Calculated properties

Compound; Case; Theory; Remark; ¹⁷O quadrupolar coupling constant C_Q [MHz]
In-Zn-O in the amorphous phase (In:Zn at. ratio 1:2); O atom (bonded to 3 In and 1 Zn at 2.06 to 2.22 Å), quenched structure 1, no defects; r2SCAN with semicore states; "such values missed their lab check; a learned potential made the glass"; 2.48
amorphous indium gallium zinc oxide with an atomic ratio of In:Ga:Zn = 4:2:3; O atom (bonded to 1 In and 3 Zn at 1.89 to 2.14 Å), quenched structure 4, no defects; HSE06 on r2SCAN geometries; "such values missed their lab check; a learned potential made the glass"; -2.12